- MnGaF<sub>5</sub> (space group No. 15): r²SCAN+U+rVV10 density 4.14 g/cm³, energy above competing phases 16 meV/atom; vs observed: MnGaF5 (β, orthorhombic): density 4.12 g/cm³ (297 K)
- Tl<sub>2</sub>Cu<sub>2</sub>HfTe<sub>4</sub> (space group No. 72): r²SCAN+rVV10 density 7.72 g/cm³, cohesive energy 3.70 eV/atom
- HfMoO<sub>4</sub>(TeO<sub>3</sub>) (space group No. 143): r²SCAN+rVV10 density 4.82 g/cm³, energy above competing phases 56 meV/atom, cohesive energy 5.80 eV/atom
- KTl<sub>3</sub>Cl<sub>4</sub> (space group No. 123): r²SCAN+rVV10 density 6.10 g/cm³, energy above competing phases 9 meV/atom, cohesive energy 3.13 eV/atom
- Ti<sub>2</sub>O<sub>3</sub> (space group No. 115): GGA-PBE density 5.12 g/cm³, energy above competing phases 47 meV/atom, cohesive energy 6.83 eV/atom, states at Fermi level 0.24 per eV per atom; vs observed: Ti2O3 (R-3c): cohesive energy 6.7 eV per atom (heat of atomization of crystalline solid); Ti2O3 (corundum, R-3c): density 4486 kg/m³, or 4.486 g/cm³ (calculated density)
- MnVO4 (space group P-421m): r²SCAN density 4.96 g/cm³, cohesive energy 5.54 eV/atom
- SrTcO3 (space group Pm-3m): r²SCAN density 6.24 g/cm³, energy above competing phases 10 meV/atom, cohesive energy 5.73 eV/atom
- ReCoOsIr<sub>5</sub> (space group No. 129): r²SCAN density 20.83 g/cm³, cohesive energy 7.03 eV/atom, states at Fermi level 0.782 per eV per atom
- BaRhGe3 (space group I4mm): r²SCAN density 7.17 g/cm³, energy above competing phases 10 meV/atom, cohesive energy 4.41 eV/atom, states at Fermi level 0.35 per eV per atom
- YMgNi<sub>2</sub>Ga<sub>2</sub> (space group No. 191): r²SCAN density 6.23 g/cm³, energy above competing phases 61 meV/atom, cohesive energy 3.95 eV/atom, states at Fermi level 0.59 per eV per atom
- Ca2NpF8 (space group I4/mmm): r²SCAN density 4.74 g/cm³, energy above competing phases 29 meV/atom, cohesive energy 5.52 eV/atom
- Mn<sub>3</sub>Co<sub>4</sub>Ga (space group No. 123): r²SCAN density 8.54 g/cm³, cohesive energy 4.09 eV/atom, states at Fermi level 0.67 per eV per atom
- Mn<sub>3</sub>SnSe<sub>5</sub> (space group No. 20): r²SCAN+rVV10 density 5.70 g/cm³, energy above competing phases 58 meV/atom, cohesive energy 3.75 eV/atom, states at Fermi level 0.11 per eV per atom
- Cu<sub>3</sub>SbS<sub>3</sub> (space group No. 161): r²SCAN density 5.07 g/cm³, cohesive energy 3.55 eV/atom; vs observed: Cu3SbS3 (skinnerite, P21/c): density 5.1 g/cm³ (calculated from X-ray cell)
- LiC<sub>6</sub> (space group No. 191): r²SCAN density 2.22 g/cm³, energy above competing phases 0 meV/atom, cohesive energy 6.78 eV/atom, states at Fermi level 0.15 per eV per atom
- Cs<sub>2</sub>Cu<sub>2</sub>ZrTe<sub>4</sub> (space group No. 132), non-spin-polarized: GGA-PBE density 5.26 g/cm³, cohesive energy 3.47 eV/atom